First-principles data

r2SCAN+rVV10 gives tetragonal P42/nmc Hf$_{0.5}$Zr$_{0.5}$O$_2$ with Si substituting 6.25% of the cations (ε$_{xx}$ = ε$_{yy}$ = -1% referred to the polar phase's (001) plane, this phase's own lowest-energy orientation, one SQS realization, Hf$_{15}$Zr$_{15}$Si$_2$O$_{64}$) (remark: this method missed its lab check; the monoclinic phase is strongly distorted; the tetragonal cell is distorted, and is tetragonal only on average) an energy relative to the monoclinic film of -13.4 meV per formula unit.
r2SCAN+rVV10 predicts that Ga-doped antipolar orthorhombic Pbca Hf$_{0.5}$Zr$_{0.5}$O$_2$ with 6.25% Ga on the cation sites and 1.56% charge-compensating O vacancies on the O sites (ε$_{xx}$ = ε$_{yy}$ = +3% referred to the polar phase's (001) plane, this phase's own lowest-energy orientation, one SQS realization, Hf$_{15}$Zr$_{15}$Ga$_2$O$_{63}$) (remark: not checked against measurements) has an energy relative to the monoclinic film of 85.5 meV per formula unit.
LDA gives tetragonal P42/nmc ZrO$_2$ with Si substituting 6.25% of the cations (ε$_{xx}$ = ε$_{yy}$ = +2% referred to the polar phase's (111) plane, this phase's own lowest-energy orientation, one SQS realization, Zr$_{30}$Si$_2$O$_{64}$) (remark: the same calculation in r2SCAN+rVV10 missed its lab check; the tetragonal cell is distorted, and is tetragonal only on average) an energy relative to the monoclinic film of -48.4 meV per formula unit.
r2SCAN+rVV10 predicts that tetragonal (P42/nmc) ZrO2 with Y on 6.25% of the cation sites and compensating vacancies on 1.56% of the O sites (clamped to the polar phase's (111) plane at +3% biaxial strain, in its own lowest orientation, one quasi-random Zr30Y2O63 cell) (remark: this method missed its lab check; the tetragonal cell is distorted, and is tetragonal only on average) has an energy relative to the monoclinic film of 13.4 meV per formula unit.